Calculated properties

formula, space group, case, functional, result
CrIr₃Mn₃V, "P-6m2, No. 187", +1% [11-20] uniaxial strain, SevenNet-l3i5 (machine-learned potential), strain energy Es 0.422 meV/atom; σ_uniaxial (tensile > 0) 1.000 GPa
TaGa2Al, I-4m2, -, SevenNet-l3i5 (machine-learned potential), shear modulus (VRH average) 34.86 GPa; Young's modulus (Voigt–Reuss–Hill average) 95.81 GPa; elastic stiffness coefficient c11 172.3 GPa; elastic stiffness coefficient c12 155.3 GPa; elastic stiffness coefficient c13 74.59 GPa; elastic stiffness coefficient c33 196.1 GPa